Simulation summary

Q: What does transition-state theory with Eckart tunneling on PBE0-D3(BJ)//ωB97X-D3(BJ) give for the gas-phase oxidative addition Ir(EtCp) + NH3 → IrH(EtCp)(NH2) (remark: the same calculation in ωB97M-V missed its lab check on rates; in ωB97M-V at 300 °C it's limited by collisions, so only an upper bound; needs a change of spin, so may be far slower; overstated, as the saddle lies below the reactants; may be far slower at low pressure; strong spin-orbit coupling is left out)?
A: The log10 of the HPL rate coefficient (cm³ molecule⁻¹ s⁻¹) on the triplet PES at 100 °C is -9.3, the log10 of the HPL rate coefficient (cm³ molecule⁻¹ s⁻¹) on the triplet PES at 200 °C is -9.2, the log10 of the HPL rate coefficient (cm³ molecule⁻¹ s⁻¹) on the triplet PES at 300 °C is -9.2 and the log10 of the HPL rate coefficient (cm³ molecule⁻¹ s⁻¹) on the triplet PES at 400 °C is -9.2.

Q: What does transition-state theory with Eckart tunneling on CCSD(T)//ωB97X-D3(BJ) give for the bimolecular gas-phase abstraction step H + RuF₅ → RuF₄ + HF (remark: not checked against measurements; overstated, as the saddle lies below the reactants; its basis overbinds saddles with such heavy atoms, so the barrier is probably too low)?
A: The log10(k_∞/cm³ molecule⁻¹ s⁻¹) at 100 °C is -8.7, the log10(k_∞/cm³ molecule⁻¹ s⁻¹) at 200 °C is -8.8, the log10(k_∞/cm³ molecule⁻¹ s⁻¹) at 300 °C is -9.0 and the log10(k_∞/cm³ molecule⁻¹ s⁻¹) at 400 °C is -9.1.

Task: estimate the transition-state theory with Eckart tunneling on PBE0-D3(BJ)//ωB97X-D3(BJ) result for the vapor-phase reaction of Ir(acac)(CO)₂ with SiH₄ to form the oxidative-addition product IrH(SiH₃)(acac)(CO)₂ (acac: acetylacetonate) (remark: the same calculation in ωB97M-V missed its lab check on rates; may be far slower at low pressure).
Answer: log10(k_∞/cm³ molecule⁻¹ s⁻¹) at 100 °C -20.8, log10(k_∞/cm³ molecule⁻¹ s⁻¹) at 200 °C -19.2, log10(k_∞/cm³ molecule⁻¹ s⁻¹) at 300 °C -18.1 and log10(k_∞/cm³ molecule⁻¹ s⁻¹) at 400 °C -17.3

Q: What does transition-state theory with Eckart tunneling on r2SCAN-D4//ωB97X-D3(BJ) give for the gas-phase reaction of CuI with CH₃ to give atomic copper and CH₃I (remark: not checked against measurements)?
A: The log10(k_∞/cm³ molecule⁻¹ s⁻¹) at 100 °C is -18.5, the log10(k_∞/cm³ molecule⁻¹ s⁻¹) at 200 °C is -16.9, the log10(k_∞/cm³ molecule⁻¹ s⁻¹) at 300 °C is -15.9 and the log10(k_∞/cm³ molecule⁻¹ s⁻¹) at 400 °C is -15.2.